{"compound": "elemental silicon (Si)", "method": "DFT (r2SCAN)", "splitting of the top two valence bands [eV]": 0.00}
{"compound": "Rb2PbCeO4", "space_group": "P2/m, monoclinic", "method": "DFT (r2SCAN)", "splitting of the top two valence bands [eV]": 1.04}